Simulation summary

crystal	system	functional	remark	quadrupole coupling C_Q of ⁶⁷Zn [MHz]	field-gradient asymmetry η
amorphous form of InGaZnO4	Zn atom (bonded to 4 O; to 5 O without the defect; 3.92 Å from the defect) at an O vacancy (charge 0; the missing O was bonded to 2 In, 1 Ga and 1 Zn; nearest metals In at 1.9 Å, Zn at 2.0 Å, Ga at 2.0 Å, In at 2.1 Å and Zn at 3.3 Å)	r2SCAN	such values missed their lab check; a learned potential made the glass	42.4	0.18